Simulation summary

Compound	Case	Theory	Ionization potential [eV]
HfSnPtSe6	neutral Hf(Sn) center in a sheet, 36-atom cell	r2SCAN	6.06